Crystal; Space group; Case; Functional; Remark; Result; expt.
tetragonal ordered Sn0.5Si0.5S2; I-4; elements: metals; r2SCAN; -; formation energy of the most stable exchange antisite pair 0.36 eV; -
antifluorite copper(I) selenide; -; element: Cu, temperature: 600, vacancies: 0; PET-MAD corrected by r2SCAN, by classical dynamics; -; "log₁₀ of the 600 K Cu self-diffusivity D* (defect-free lattice, may be an upper limit) -4.85 log₁₀ of cm²/s; Arrhenius barrier E_act for Cu diffusion in the ideal crystal, by MD with a DFT-corrected force field 0.17 eV"; -
Ni7CuGe2Si2; Pm; -; r2SCAN; -; magnetic moment 0.00 μ_B/atom; -
rhombohedral K3Na3(BO3)2; R-3c; -; r2SCAN0; -; atomic volume 14.5 Å³/atom; -
Chevrel-phase lanthanum molybdenum sulfide; -; -; r2SCAN; -; formation energy from the elements -1.12 eV per atom; -
rhombohedral zinc scandium oxide Zn2Sc2O5; R3m; -; r2SCAN; -; theoretical band-gap energy 3.04 eV; -
rhombohedral nickel tantalum oxide Ni5Ta3O12; R3c; V_O⁰ defect; r2SCAN; -; total magnetic moment difference (cell with one vacancy minus perfect cell) 0.00 Bohr magnetons; -
orthorhombic calcium gadolinium lutetium oxide CaGdLuO4; Pnma; -; r2SCAN; -; "modulus of rigidity (G) 67 GPa; Young's modulus 169 GPa"; -
monoclinic magnesium zinc sulfide Mg2ZnS3; Cc; -; r2SCAN; -; "ρ_calc 2.69 g/cm^3; energy above the convex hull of competing phases 31 meV atom⁻¹; E_coh 3.71 eV per atom"; -
AlP; Pbam; -; an optimally tuned hybrid; -; theoretical band-gap energy 2.00 eV; AlP (F-43m): band gap = 2.45 eV (300 K)
cubic potassium sodium iridium hydride K2NaIrH6; Fm-3m; -; r2SCAN; -; magnetic moment 0.00 μ_B/atom; -
rhombohedral magnesium cyanamide; R-3m; V_N defect; the study of a defect in DD-RSH-CAM (with r2SCAN+rVV10's lattice and size correction); -; "donor ionization energy of the anion vacancy relative to the conduction band edge from DD-RSH-CAM 1.76 eV; E_A − E_VBM of the defect (DD-RSH-CAM) 5.40 eV; depth of the deepest CTL from the closest band edge (DD-RSH-CAM functional) 1.76 eV"; -
tetragonal methane; I-42m; -; r2SCAN+rVV10; -; formation energy from the elements -0.26 eV per atom; -
monoclinic KAgZrSeS2; P21/m; elements: metals; r2SCAN; another defect is cheaper; formation energy of the most stable exchange antisite pair 1.54 eV; -
tetragonal silver copper vanadium telluride AgCu2VTe4; P-42m; -; r2SCAN; -; B_0 28 GPa; -
monoclinic lithium indium nitride Li3In17N18; Cm; -; r2SCANh; -; formation energy from the elements -0.13 eV per atom; -